DFT results

SrSiN2 [P21/c] by DFT-r2SCAN → κ_lat along the highest-conductivity axis (T = 300 K, r²SCAN) 5.45 W/(m K)